| Formula | Space group | System | Functional | Calculated largest eigenvalue gap in the neighborhood of the Fermi level [eV] | Calculated E_LUMO − E_HOMO [eV] | measured |
|---|---|---|---|---|---|---|
| Zn3Hg4CdS8 | P3m1, no. 156 | Mg on the Zn site (site 3 of 3), 1 out of 9 | r2SCAN | 0.496 | 0.496 | - |
| Mn2CdBr6 | - | neutral Cd monovacancy in a sheet, calculated in a cell of 36 atoms | r2SCAN | 2.387 | 0.000 | - |
| CsRbK2OI2 | I4mm | neutral Cs-on-Rb antisite, 35-atom cell | HLE16 | 2.868 | 2.868 | - |
| HgCd2BeTe4 | Pmm2, no. 25 | - | PBEsol | 0.586 | 0.586 | - |
| rock-salt SnTe | Fm-3m, no. 225 | - | TASK | 0.475 | 0.475 | band gap 0.3 eV (NaCl type) |
| wolframite NbInO4 | - | Mn on the In site, 1 out of 4 | r2SCAN | 1.152 | 0.677 | - |
| Al4As3Sb | P3m1, no. 156 | neutral As-on-Sb antisite defect (site 2 of 2), calculated in a cell of 64 atoms | GW (G0W0 from PBEsol) | 1.133 | 1.133 | - |
| SrPO3F | P21/c | S substituting for F, 1 in 4 | PBEsol | 4.217 | 0.521 | - |
| Si4Ge3Sn | C2 | C substituting for Sn, 1 in 6 | PBE0+SOC | 1.352 | 1.352 | - |
| LiCO2 | P2_1/c, no. 14 | - | DD-PBE0 | 8.301 | 8.301 | - |
| Pb4SSe3 | Imm2, no. 44 | - | LC-ωPBE | 4.403 | 4.403 | - |
| Sc4C3 | I-43d, no. 220 | Pb on the Sc site, 1 out of 16 | SCAN | 0.614 | 0.086 | - |
| ThFe4P12 | Im-3 | neutral Li interstitial, 34-atom cell | HSE06 | 0.308 | 0.000 | - |
| hexagonal InGaO3 | P63/mmc | Gd substituting for In, 1 in 6 | r2SCAN | 2.289 | 2.289 | undoped InGaO3 (β-Ga2O3 type, C2/m): band gap 3.3 eV (approximate) |
| NbVCo2Ge2 | Pm | Ni substituting for Co (site 1 of 8), 1 in 16 | PBEsol | 0.742 | 0.000 | - |
| AlSc4YN6 | Pmmm, no. 47 | - | HSE06 | 1.181 | 1.181 | - |